- Sn2Ge3Si7 (No. 8), -1.5% strain applied along the [001] axis: GFN1-xTB (tight binding) E_strain 2.076 meV atom⁻¹, σ_uniaxial (tensile > 0) -1.926 GPa